DFT results

Crystal & Space group & Functional & me* [mₑ] \\
\hline
Ca₂Ag₂Te₂ICl & No. 12 & r2SCAN+D3(BJ) & 0.33 \\